DFT results

| Crystal | System | Method | Remark | Result |
|---|---|---|---|---|
| clean Si(001)-(2×1) surface | gain peak (mostly the Si-H stretch of SiH bonded to three Si) in the infrared difference spectrum (after less before, reacting groups only, field normal to the surface, 20 cm-1 line width) of the step SiH3CH3(g) → SiH2CH3* + H* (at the two atoms of one dimer (bare Si and bare Si)), supercell cross-section 2.4 nm² | r²SCAN+rVV10 | the product may have lower forms | harmonic vibrational wavenumber ν̃ 2153 1/cm |
| amorphous In-Ga-Zn-O (In:Ga:Zn = 3:1:2) | O atom (bonded to 2 In and 1 Ga at 1.86 to 2.13 Å), defect-free quenched configuration #5 | r²SCAN | such values missed their lab check; a learned potential made the glass | ¹⁷O QCC (C_Q) 4.62 MHz; η<sub>Q</sub> 0.42 |
| gas-phase reaction Sn(acac)2 → Sn(acac) + acac | acac: acetylacetonato | a collision-limit estimate on PBE0-D3(BJ) | not checked against measurements | upper-bound log10 k(p→∞) at 200 °C, with k in s⁻¹ -16.3; upper-bound log10 k(p→∞) at 300 °C, with k in s⁻¹ -9.8; upper-bound log10 k(p→∞) at 400 °C, with k in s⁻¹ -5.3 |
| amorphous In-Zn-O with In:Zn = 2:1 | In atom (bonded to 4 O and 1 H; to 6 O without the defect; 2.12 Å from the defect) at an O vacancy holding one H (charge +1; as H on metal; the missing O was bonded to 3 In; nearest metals In at 1.8 Å, In at 2.1 Å, In at 3.5 Å, In at 3.6 Å and In at 3.6 Å) | r²SCAN | such values missed their lab check, which had only other elements; a learned potential made the glass; includes a lasting rearrangement of the glass | C_Q (e²qQ/h) of ¹¹⁵In -213 MHz; η<sub>Q</sub> 0.82 |
| t-HfO<sub>2</sub>:Er (P42/nmc) with 18.8% Er on the cation sublattice and 4.69% charge-compensating V_O on the O sublattice | σ = 0, single SQS configuration, Hf<sub>26</sub>Er<sub>6</sub>O<sub>61</sub> | GGA-PBEsol | the same calculation in r2SCAN+rVV10 missed its lab check; the tetragonal cell is distorted, and is tetragonal only on average; the cell is held, and may deform if free; nearer to cubic than to tetragonal | ε<sub>r</sub>^S (static, mean) 39.7; smallest principal component of the clamped static dielectric tensor 26.5; ε<sub>2</sub>^S (static, ε<sub>1</sub>^S ≤ ε<sub>2</sub>^S ≤ ε<sub>3</sub>^S, principal values) 30.2; highest principal static relative permittivity at constant strain 62.3 |
| aqueous conversion of [Al(NO3)(OH)(H2O)4]⁺ (octahedral, singlet, ligand bound by 1 O) to [Al(NO3)(OH)(H2O)3]⁺ (octahedral, singlet, ligand bound by 2 O) | balanced by liquid water; ligand, in any protonation state: nitrate | PBE0-D3(BJ)/SMD//B3LYP-D4 with no outer waters | not checked against measurements | standard Gibbs energy difference (products − reactants) at 25 °C 10.1 kJ mol⁻¹ |
| van der Waals stack of two identically oriented H-MoTe<sub>2</sub> monolayers arranged as AbA BcB | biaxial strain of -4%, stacking sequence read from the bottom up, capital letters denote anions | r²SCAN+rVV10 | not checked against measurements | interlayer spacing d (between the facing atomic planes) 3.663 Å; potential step ΔV (upper minus lower vacuum) -31.6 mV; interlayer shear phonon frequency with the layers treated as rigid 13.3 1/cm; out-of-plane rigid-layer mode frequency 22.9 1/cm; splitting between the two highest valence bands at K 38 meV; ⟨φ⟩_top − ⟨φ⟩_bottom (layer averages of the electrostatic potential at the atoms) -29.1 mV |
| SnS-type phase of monolayer SnS | zigzag-direction strain of +4%, laterally clamped, geometry optimization from a polar state | HSE06 on r²SCAN+rVV10 geometries | not checked against measurements | E<sub>v</sub>(Γ) vs. top-surface vacuum level -5.231 eV; conduction band minimum relative to the vacuum above (at 0.79 of the way from Γ to X) -2.932 eV |